First-principles data

PuCoC2 (Amm2) / r2SCAN / mass density: 11.04 g/cm3 / ΔE vs. competing phases: 6 meV per atom / cohesive energy (E_coh): 6.02 eV atom⁻¹ / total DOS at the Fermi energy: 0.32 per eV per atom
HgFe2NbO6 (Immm) / r²SCAN+U / mass density: 4.38 g/cm3 / ΔE vs. competing phases: 79 meV per atom
PdBr2 (P21/c) / r²SCAN+rVV10 / mass density: 5.83 g/cm3 / ΔE vs. competing phases: 10 meV per atom / cohesive energy (E_coh): 2.86 eV atom⁻¹; vs measured: PdBr2 (monoclinic, P21/c): density = 5.173 g/cm³ (289 K)
wurtzite-derived BeCN2 / r2SCAN / mass density: 3.32 g/cm3 / ΔE vs. competing phases: 127 meV per atom / cohesive energy (E_coh): 5.72 eV atom⁻¹
Sc2TeO6 (P42/mnm) / r2SCAN / mass density: 4.90 g/cm3 / ΔE vs. competing phases: 11 meV per atom / cohesive energy (E_coh): 5.73 eV atom⁻¹
FeGa4N5 (I-4m2) / r²SCAN+rVV10 / mass density: 5.96 g/cm3 / ΔE vs. competing phases: 27 meV per atom / cohesive energy (E_coh): 4.68 eV atom⁻¹
MnB2 (Pbam) / r2SCAN / mass density: 4.99 g/cm3 / cohesive energy (E_coh): 5.37 eV atom⁻¹ / total DOS at the Fermi energy: 0.129 per eV per atom; vs measured: MnB2 (hexagonal, P6/mmm): density = 5.3 g/cm³ (298 K)
CsAgF3 (Pm-3m) / r²SCAN+rVV10 / mass density: 5.84 g/cm3 / ΔE vs. competing phases: -35 meV per atom / cohesive energy (E_coh): 3.44 eV atom⁻¹ / total DOS at the Fermi energy: 0.29 per eV per atom